AgCuZrTe₃ in C2/m, no. 12 was studied in HSE06 hybrid DFT, where its computed least direct gap equals 0.83 eV and its computed band gap with spin-orbit coupling equals 0.46 eV.

LiNi₆Si₄(101̄1) surface in P6̄m2, no. 187 (without spin polarization) was studied in r2SCAN meta-GGA, where its surface energy equals 1.6 J/m².

Within r2SCAN meta-GGA, Fe₂Ga₃ in I4/mmm, no. 139 is found to have a density of 7.88 g/cm³, an energy above competing phases of 164 meV/atom, a cohesive energy of 3.52 eV/atom and a states at Fermi level of 0.49 per eV per atom.

Within r²SCANh, Ag16MgZn7Si8Se32 in I-4 is found to have a density of 5.31 g/cm³ and an energy above competing phases of 2 meV/atom.

Within r²SCAN+rVV10, zinc-blende GeSi in F-43m is found to have a surface energy of the lowest termination of (001) of 1.298 J/m² and a work function of the lowest termination of (001) of 4.86 eV.

Within r2SCAN meta-GGA, Bi2Pt2O7 in Fd-3m is found to have a density of 10.79 g/cm³, an energy above competing phases of 11 meV/atom and a cohesive energy of 4.23 eV/atom.

Within r2SCAN meta-GGA, YIn(AsO₄)₂ in I4̄m2, no. 119 is found to have a shear modulus of 60 GPa and a Young's modulus of 157 GPa.

Within evGW0, Li₂SrGeS₄ in I4̄2m, no. 121 is found to have a computed band gap of 4.3 eV. Experiment gives it a band gap of 3.75 eV (tetragonal).

Within r2SCAN meta-GGA, V₃AlC₂(202̄1) surface in P6₃/mmc, no. 194 is found to have a surface energy of 2.3 J/m².

Within r²SCAN+rVV10, LaSbO₄(001) surface in P2₁/c, no. 14 is found to have a surface energy of 1.4 J/m².

Be₂GeO₄ in R3̄, no. 148 was studied in G0W0@r²SCAN, where its computed band gap by G0W0 equals 7.58 eV.

Within r2SCAN meta-GGA, TaSi in Fm3̄m, no. 225 is found to have a density of 10.30 g/cm³, a cohesive energy of 6.36 eV/atom and a states at Fermi level of 0.532 per eV per atom.

LuBi3O6 in R-3 was studied in r2SCAN meta-GGA, where its formation energy equals -1.9 eV per atom.

Within r2SCAN meta-GGA, the (0001) surface of Ir2Pd3 in R-3m is found to have a surface energy of 1.5 J/m².

Zn₃CrN₄(010) surface in Pmn2₁, no. 31 was studied in RPBE, where its adsorption energy of H by RPBE equals -0.52 eV.

CdAsP in I2₁2₁2₁, no. 24 was studied in HSEsol, where its formation energy equals -0.1 eV per atom.

Within r2SCAN meta-GGA, a N interstitial (Nᵢ) in Ni₃Si₂ in Cmcm, no. 63 is found to have a volume that one added N atom takes up of 12.6 Å³ and a change of the cell's net moment with one N atom added of 0.59 μB.

Within HSE06 hybrid DFT, CsSnS₃ in P1̄, no. 2 is found to have a computed band gap of 2.7 eV. As measured, it has a band gap of 2.44 eV (triclinic).

Ag5Sb in Cmmm was studied in r²SCAN+rVV10, where its bulk modulus equals 99 GPa.

SrCa₂O₃ in P3̄m1, no. 164 was studied in HSE06 hybrid DFT, where its computed band gap equals 5.0 eV.

CuMg2InSe4 in Cm was studied in HSE06 hybrid DFT, where its volume equals 26 Å³ per atom.

Within r²SCAN+rVV10, Na2AgGdBr6 in C2 is found to have a density of 4.44 g/cm³, an energy above competing phases of 21 meV/atom and a cohesive energy of 3.50 eV/atom.

B2 HfCo in Pm3̄m, no. 221 was studied in r2SCAN meta-GGA, where its largest atomic moment equals 1.44 μB, its magnetisation equals 0.36 T, its size of the spin polarisation at Fermi level equals 64 % and its lead of parallel spins over the best other order equals 35 meV per magnetic atom.

Y₂SiTe(101̄4) surface in R3̄m, no. 166 was studied in r2SCAN meta-GGA (remark: on (10−14), C next to Y, H to Si and Y), where its barrier to splitting adsorbed CH4 in r2SCAN equals 1.24 eV, its barrier to splitting gaseous CH4 in r2SCAN equals 1.056 eV, its energy of CH4's fragments side by side in r2SCAN equals 0.73 eV and its transition-state energy for splitting CH4 in r2SCAN equals 1.06 eV.